Computed values

r²SCAN gives a substitutional platinum impurity at the lithium site (PtLi) in LiSr3NbO6 (space group R-3c) (1 in every 4 substituted) a total spin magnetic moment of the cell of 0.999 μ_B and a maximum site-projected spin moment of 0.647 μ_B.